LAK on r2SCAN geometries gives a Zn atom (bonded to 4 O; 2.65 Å from the defect) at interstitial H (charge -1; as H on metal; nearest metals In at 1.8 Å, Zn at 2.7 Å, Zn at 2.7 Å, Ga at 2.9 Å and Ga at 3.3 Å) in InGaZnO4 in a low-density amorphous state at 5.24 g/cm³ (remark: such values missed their lab check; a learned potential made the glass; usually not the lowest form at this charge) a ⁶⁷Zn quadrupolar coupling constant C_Q of -16.6 MHz.